Computed values

Compound & Space group & Case & Functional & Bulk modulus B [GPa] \\
\hline
NaGaGeO4 & I-4 & - & MACE-MPA-0 (machine-learned potential) & 48 \\
MoMnFeGa & No. 216 & - & DFT-r2SCAN & 253 \\
TiTaRh₅Pt & No. 25 & lattice parameters set to TiTaCo₅Pt values & DFT-r2SCAN & 578 \\
Ag₄Au₅Zn & No. 10 & - & DFT-r2SCAN & 125 \\